Calculated properties

SCAN+rVV10 predicts that dibismuth triselenide (#11) (-4.5% biaxial strain in the (100) plane) has an energy relative to the unstrained cell of 29.63 meV/atom and a mean in-plane stress, positive in tension of -3.400 GPa.